With r²SCAN+rVV10, we obtain for a Fe interstitial in cristobalite-like GeSe2 (I-42d) (remark: a lower state may be missing) a unpaired electrons (charge +2) of 4, a unpaired electrons (charge +1) of 3, a unpaired electrons (charge -1) of 3 and a unpaired electrons (charge -4) of 4.